| compound | symmetry | method | remark | ΔEf [eV/atom] |
|---|---|---|---|---|
| AcRuCoO6 | P-31c | optPBE-vdW | doubtful: it includes the strain energy of another functional's geometry | -1.9 |
| In2Tl2Al3Sb7 | R3m | r2SCAN meta-GGA | - | -0.1 |